We ran GGA-PBEsol on the rubidium strontium tantalum oxide RbSr2TaO5 [Immm] and found that its computed bandgap energy is 3.4 eV.
When Li3PSe4 [Pmn21] (at 3 GPa) is calculated with r2SCAN+D3(BJ), the computed bandgap energy is 2.3 eV.
When intermetallic Ti2V3Ni [R-3m] is calculated with HSE06, the cell volume per atom is 14 Å³ per atom.
We ran rev-vdW-DF2 on BiSBr [P63mc] and found that its lowest ω_opt(Γ) (< 0 if imaginary) is 17.93 cm⁻¹.